Computed values

monoclinic Cu2ZnSiTe2S2 (C2), small hole polaron by DFT-r2SCAN (remark: no self-trapped carrier was found) => trapping energy 0.00 eV
rhombohedral ScSb3Te6 (R-3m), N atom occupying a Te lattice site (N_Te), 9e position (0.5, 0, 0), grown under conditions most conducive to this defect by r2SCAN+rVV10 with HSE06 band edges => formation energy with Fermi level at valence band top (charge +1) 3.67 eV, formation energy with Fermi level at valence band top (charge 0) 3.21 eV, formation energy with Fermi level at valence band top (charge -1) 3.21 eV
(01-12)-oriented rhombohedral SnVO2 surface (R-3m), top layer O, then SnV by DFT-r2SCAN => tensile surface stress averaged over directions 0.6 N/m
orthorhombic Ca2ZnO3 (Cmc2_1), Li atom occupying a Ca lattice site (Li_Ca) by r2SCAN with HSE06 band edges (remark: further charges may be stable) => transition level above valence band (0/-1) 1.12 eV, transition level below conduction band (0/-1) 2.94 eV
β-trisilicon tetranitride (P6_3/m), vacancy–C defect pair (V_N–C_Si) by DFT-HSE06 (remark: C_Si–v_N can rearrange into a lower defect) => transition level above valence band (-1/-2) 3.93 eV, transition level below conduction band (-1/-2) 1.85 eV
monoclinic SrSc2F8 (C2/m), S atom occupying a F lattice site (S_F), Wyckoff site 4g, x = 0, y = 0.26, z = 0, growth conditions minimizing the defect's E_form by r2SCAN with HSE06 band edges (remark: further charges may be stable) => formation energy with Fermi level in mid gap 3.42 eV
sulvanite-type copper tantalum telluride, Ti atom occupying a Ta lattice site (Ti_Ta), at the chemical potential limit most favorable to the defect by r2SCAN+rVV10 with HSE06 band edges => formation energy with Fermi level at valence band top (charge 0) 0.47 eV, formation energy with Fermi level at valence band top (charge -1) 0.57 eV
(100)-oriented monoclinic lanthanum orthotantalate surface, top layer O, then LaO, from the bulk band edges by DFT-r2SCAN => ionization energy 6.2 eV
V0.5Sb1.5O5 (C2/c), random alloy by DFT-r2SCAN => mixing energy -0.1 meV/atom, interaction parameter -0.003 eV per shared site, density 6.10 g/cm³, volume above Vegard's law 0.2 %
(100)-oriented orthorhombic potassium cyanide surface (Pmmn), top layer a half-occupied layer of KCN, then KCN, from the bulk band edges by DFT-r2SCAN => ionization energy 6.3 eV
monoclinic MgCo2Mn4O12 (C2) by r2SCAN+U+rVV10 => exfoliation energy 22.2 meV/Å², exfoliation energy 24 meV/atom, exfoliation energy from a better stacking 23.8 meV/Å², layer ionisation energy 8.73 eV
orthorhombic strontium thioindate (SrIn2S4) (Fddd), La atom occupying a Sr lattice site (La_Sr), lattice site 8a (0.12 0.12 0.12), growth environment most favourable for its incorporation by r2SCAN+rVV10 with HSE06 band edges (remark: further charges may be stable) => formation energy with Fermi level in mid gap -0.22 eV
trigonal Ca3Cu2Zn2As4 (P-3m1), vanadium atom occupying a Zn lattice site by r2SCAN with HSE06 band edges => emission width at 300 K (hole capture at charge -1) 0.25 eV
PKU-5 (Al4B6O15), B vacancy, site 9b at 0.18 0.04 0.31, in the growth that favours it most by r2SCAN with HSE06 band edges => formation energy with Fermi level in mid gap 3.72 eV
(20-1)-oriented monoclinic K2SmP2S7 surface (C2), top layer S, then SmS3, from the bulk band edges by DFT-HSE06 (remark: 4f levels left out) => electron affinity 2.8 eV
rutile titania, interstitial Ag (Ag_i) diffusion, singly positive by DFT-r2SCAN (remark: this method missed its lab check) => migration barrier (along [0 0 1]) 0.48 eV